Computed values

Crystal & Case & Method & Remark & Bader effective charge of carbon in the ground state [e] & Q$_{Bader}$ of C (final state, incl. core-hole charge) [e] & Bader electrons gained by the adsorbate upon core-hole creation (overestimates the charge transfer) \\
\hline
amorphous SiO2 with 4.1 Si-CH3 per nm² & C atom (in C4H8O; bonded to 3 H and C) of reacted butanal (turned into C5H11O (with CH3 from the slab, on Si)), coverage 0.69 per nm² & r2SCAN on r2SCAN+rVV10 geometries & one small patch, and a learned potential made the glass; other products may be lower & 0.08 & -1.08 & 0.10 \\